Task: estimate the r2SCAN + one-dimensional multiphonon theory with HSE06 coupling result for the Zr self-interstitial (Zrᵢ) in baddeleyite (zirconium oxide) (overall spin moment 1 μB when the defect charge is +3, 0 μB when it is +2) (remark: other routes probably dominate; such values missed their lab check badly, and real capture can be far faster).
Answer: direct multiphonon capture cross-section at 300 K (electron capture at charge +3) 1e-14 cm²

Q: What does optB88-vdW//rev-vdW-DF2 give for Ru(tmm)(CO)3 adsorbed on Ru(10-15) precovered with 11.8 H per nm² (1.69 nm² cell, tmm: trimethylenemethane) (remark: the same calculation in rev-vdW-DF2 missed its lab check on clean surfaces; a ligand is bound by another atom than usual; it may split as it lands)?
A: The change in adsorption energy from the clean surface (positive if weaker) is 1.49 eV.

Q: What does DFT-HSE06 give for the Mg–vacancy complex (MgGa–VGa) in beta-gallia (at Ga sites with 4 O neighbors (average 1.84 Å) and 4 O neighbors (average 1.84 Å), spin moment 2 μB in the +2 charge state and 1 μB in the +1 charge state) (remark: the same atoms are lower as another defect; the host also self-traps holes; such energies were too low in their lab check)?
A: The vertical photoionization energy (hole release from charge +2) is 2.00 eV.

Task: estimate the detailed balance with unit sticking on optB88-vdW//rev-vdW-DF2 result for Al(N(CH3)2)2(acac) adsorbed on Al/Ru-terminated RuAl(110) (acac: acetylacetonate) (remark: the same calculation in rev-vdW-DF2 missed its lab check on binding energies).
Answer: log10 of the desorption rate constant in s⁻¹ (200 °C) -7.8, log10 of the desorption rate constant in s⁻¹ (300 °C) -2.5 and log10 of the desorption rate constant in s⁻¹ (400 °C) 1.2

Task: estimate the transition-state theory on r2SCAN+rVV10 result for the etch step (*Ge)2(*GeH)GeCl + HCl(g) → (*Ge)(*GeH)GeCl2 + *GeH (HCl breaking the Ge-Ge back bond) on (100) germanium with a 2×1 dimer reconstruction and every dimer atom singly H-terminated (periodic slab with a lateral area of 1.28 nm²) (remark: this method missed its lab check on barriers).
Answer: log10 of the rate of crossing the barrier in s⁻¹ (from the gas at 1 Torr, per free site, 25 °C) -17.3, log10 of the rate of crossing the barrier in s⁻¹ (from the gas at 1 Torr, per free site, 250 °C) -8.6, log10 of the rate of crossing the barrier in s⁻¹ (from the gas at 1 Torr, per free site, 600 °C) -3.9, log10 of the rate constant of crossing the barrier in s⁻¹ (from the adsorbed state, 25 °C) -12.4, log10 of the rate constant of crossing the barrier in s⁻¹ (from the adsorbed state, 250 °C) -1.8 and log10 of the rate constant of crossing the barrier in s⁻¹ (from the adsorbed state, 600 °C) 3.8

Q: What does harmonic transition-state theory on RPBE//rev-vdW-DF2 give for *Ir(CH₂CHCH₂)₃ → *Ir(CH₂CHCH₂)₂(CH₂CCH₂) + *H on CH₂CHCH₂*-precovered Ir(111), 1.9 CH₂CHCH₂* nm⁻² (simulation cell of 1.61 nm² in the surface plane) (remark: may be too fast, as any rise to the separated fragments isn't counted; the reactant is unbound in this method, so this means little)?
A: The log10 of the forward rate constant in s⁻¹ (200 °C) is 8.1, the log10 of the forward rate constant in s⁻¹ (300 °C) is 8.8 and the log10 of the forward rate constant in s⁻¹ (400 °C) is 9.4.

Q: What does DFT-HSE06 give for interstitial H near the Si₃N₄/Si(111) interface (distance to interface 2 = 0.1 Å, in a-Si₃N₄, CN(N) = 1 at q = +1, CN(Si) = 1 at q = -1) (remark: one site in one model; this method missed its lab check)?
A: The isotropic Si-29 hyperfine coupling of the atom with the most spin (charge state 0) is -260.2 MHz.

Task: estimate the B3LYP-D4/C-PCM result for the transition state of the first step in aqueous-phase Ge-Si cleavage of the SiGe model compound Ge(SiH₃)(OH)₂-SiH₃ by H2O (4 further explicit waters, in pure water, associative path; at this point: Ge-O forms and 2 H transfers).
Answer: Ge-Si distance (bond to the leaving group) 2.401 Å, magnitude of the imaginary frequency 804 cm-1, Ge-O distance (forming bond) 2.083 Å and angle between the forming bond and the bond to the leaving group 86 degrees

Task: estimate the r2SCAN+rVV10//rev-vdW-DF2 result for *CH₃OH → *CH₃O + *H on N(CH₃)₂*-precovered Mo(321), 3.6 N(CH₃)₂* nm⁻² (simulation cell of 1.11 nm² in the surface plane) (remark: the same calculation in rev-vdW-DF2 missed its lab check on clean surfaces' barriers; any barrier to entering the layer is left out).
Answer: energy of the transition state relative to the gas-phase reactant -0.31 eV

Task: estimate the CCSD(T)//ωB97X-D3(BJ) result for the insertion reaction Nb(CH₃)₃Cl₂ + SiCl₂ → Nb(SiCl₃)(CH₃)₃Cl in the gas phase (remark: the same calculation in ωB97M-V missed its lab check on transition metals' reaction enthalpies).
Answer: reaction enthalpy at 298 K -95.8 kJ/mol

Q: What does r2SCAN+rVV10 give for the ligand transfer F* + SiHCl(CH3)2 → H* + SiFCl(CH3)2, which hands H to a top Li atom (originally bonded to 5 F) on LiF(100) (1.18 nm² cell) (remark: this method missed its lab check on barriers; a lower path may exist; a surface atom is also pulled from its site; the product has a lower form; the saddle may be that of another motion)?
A: The overall barrier (largest rise from any state to a later one, desorption included) is 3.54 eV.

Q: What does DFT-r2SCAN give for a Zn atom (neighbours O at 1.95, 1.97, 2.06 and 2.08 Å; nearest metal Ga at 3.05 Å; 3.1 Å from the defect) at an O vacancy (charge +2; the missing O was bonded to 1 In, 1 Ga and 1 Zn; nearest metals Ga at 2.0 Å, Zn at 2.3 Å, In at 2.8 Å, Ga at 3.1 Å and Zn at 3.1 Å) in amorphous In-Ga-Zn-O (In:Ga:Zn = 1:4:1) (remark: such values missed their lab check; a learned potential made the glass; includes a lasting rearrangement of the glass)?
A: The quadrupole coupling C_Q of ⁶⁷Zn is 22.7 MHz and the field-gradient asymmetry η is 0.73.

Q: What does harmonic transition-state theory on optB88-vdW//rev-vdW-DF2 give for RuCl₄* dissociating into RuCl₃* and Cl* on Ru/Si-terminated RuSi (CsCl type) (110) precovered with 16.5 Ru per square nanometre (simulation cell of 0.97 nm² in the surface plane) (remark: the same calculation in rev-vdW-DF2 missed its lab check on clean surfaces' barriers; the program warned about an electronic state; an adsorbed state may be short-lived; it may split as it lands; may be too fast, as any rise to the separated fragments isn't counted)?
A: The log10 of the forward rate constant in s⁻¹ (200 °C) is 12.2, the log10 of the forward rate constant in s⁻¹ (300 °C) is 12.3 and the log10 of the forward rate constant in s⁻¹ (400 °C) is 12.4.

Task: estimate the DFT-HSE06 result for Hf-site Ni (NiHf) in hafnium orthosilicate (HfSiO₄) (No. 141) (charge 0, spin 1, about C1 symmetry, nucleus: Hf with 8 O at 2.08 to 2.29 Å, 3.28 Å from the atom with the most spin) (remark: hardly checked against measurements for such a metal; the isotropic part lacks core polarization).
Answer: principal ¹⁷⁷Hf hyperfine value (smallest in size) -1.34 MHz, principal ¹⁷⁷Hf hyperfine value (middle in size) -1.52 MHz and principal ¹⁷⁷Hf hyperfine value (largest in size) -1.63 MHz

Task: estimate the DFT-PBEsol result for the band of the O-H stretch of weakly hydrogen-bonded OH bonded to Hf and Si (one mode per cell) at the reacting site after the step O-HfCl3* + iPrOH → O-HfCl2(OiPr)* + HCl (earlier: HfCl4 binds at O-H and loses Cl as HCl) on α-cristobalite SiO2(101) with 4.9 single silanols per nm² (1.6 nm² cell) (remark: not checked against measurements; another conformer than in r2SCAN+rVV10; the product may have lower forms).
Answer: infrared intensity (per cell, field normal to the surface) 1.3 km/mol

Task: estimate the rev-vdW-DF2 result for the Mn_n cluster (n = 5) on a clean wurtzite ZnO(101̄0) slab (most stable configuration found, no reaction with the surface) (remark: the same calculation in r2SCAN+rVV10 missed its lab check; the intact adatom is only metastable; the flat form isn't level).
Answer: binding energy per atom against isolated adatoms (positive if bound) 0.13 eV

Q: What does G0W0@ωB97X-D3(BJ)//ωB97X-D3(BJ) give for gaseous Sn(NHMe)4 (name: tetrakis(methylamido)tin) (remark: not checked against measurements)?
A: The binding energy of occupied level 14 (counted from the highest, with levels of like energy grouped) is 16.3 eV, the binding energy of occupied level 15 (counted from the highest, with levels of like energy grouped) is 17.2 eV, the binding energy of occupied level 16 (counted from the highest, with levels of like energy grouped) is 21.2 eV, the binding energy of occupied level 17 (counted from the highest, with levels of like energy grouped) is 21.6 eV and the binding energy of occupied level 18 (counted from the highest, with levels of like energy grouped) is 26.6 eV.

Q: What does HSE06 on r2SCAN geometries give for Ga on As's site at the Ga core of the perfect 60° dislocation in GaAs (F-43m) (Burgers vector 1/2⟨110⟩, line along ⟨110⟩, glide plane (111), core structure: glide set, with a 5/7 ring and a single period, one defect per 16.0 Å of line) (remark: the same calculation in r2SCAN missed its lab check in Si; includes the potential of a charged line, which depends on the cell)?
A: The binding energy to the dislocation (positive if they attract, Fermi level 0.17 eV above the valence band) is 1.35 eV and the binding energy to the dislocation (positive if they attract, Fermi level 1.08 eV above the valence band) is 1.24 eV.

Q: What does r2SCAN ΔSCF on r2SCAN+rVV10 geometries give for an O atom (in C4H10AlO; bonded to C and Al, and to W of the surface) of the adsorbed product of the step AlMe2(OiPr) → AlMe(OiPr)* + Me* on bare W(110) (coverage 0.88 per nm²) (remark: its lab check passed, but had no case like this; the product may have lower forms)?
A: The core-level O 1s binding energy (from the Fermi level, calibrated to one measured line) is 531.65 eV.

Task: estimate the LAK on r2SCAN geometries result for an O atom (bonded to 2 In and 2 Zn; to 2 In and 3 Zn without the defect; 2.81 Å from the defect) at an O vacancy holding two H (charge 0; as two H on metals; the missing O was bonded to 1 In and 2 Zn; nearest metals Zn at 1.9 Å, In at 2.1 Å, Zn at 2.1 Å, Zn at 2.8 Å and Zn at 3.0 Å) in amorphous In-Ga-Zn-O (In:Ga:Zn = 5:1:6) (remark: such values missed their lab check; a learned potential made the glass; includes a lasting rearrangement of the glass).
Answer: quadrupole coupling C_Q of ¹⁷O 2.30 MHz

Task: estimate the r2SCAN+rVV10 result for the etch step (*Si)2(*SiH)Si(OCH3) + HCl(g) → (*Si)2SiCl(OCH3) + *SiH2 (HCl breaking the Si-Si dimer bond) on (100) silicon with a 2×1 dimer reconstruction and every dimer atom singly H-terminated (periodic slab with a lateral area of 1.18 nm²) (remark: this method missed its lab check on barriers).
Answer: activation barrier (from the adsorbed state) 1.31 eV, transition-state energy (relative to the separated reactants) 0.94 eV and reverse barrier 1.96 eV

Q: What does DFT-r2SCAN give for migration of interstitial B along the Σ5 (210) symmetric tilt grain boundary about [001] in CsCl-structured NiAl (remark: not checked against measurements)?
A: The segregation energy from the same defect in bulk NiAl (negative if bound) is -3.27 eV.

Q: What does r2SCAN+rVV10 on r2SCAN geometries give for interstitial Ir in amorphous Hf₂Si₂O₅N₂ (defect charge +3, EF at mid-gap, mean over cells (lowest-energy site in each)) (remark: not checked against measurements; a learned potential made the glass)?
A: The solution energy (against bulk Ir) is 4.80 eV and the solution energy (against a free Ir atom) is -2.78 eV.

Q: What does DFT-r2SCAN give for Fe impurity in OsAl (No. 221) (chemical potentials bounded by the elemental phases or spontaneous vacancy formation, competing compounds not considered) (remark: this method missed its lab check)?
A: The equilibrium activation energy of diffusion by Al vacancies, from its most stable site (Os-rich) is 7.01 eV and the equilibrium activation energy of diffusion by Al vacancies, from its most stable site (Al-rich) is 9.35 eV.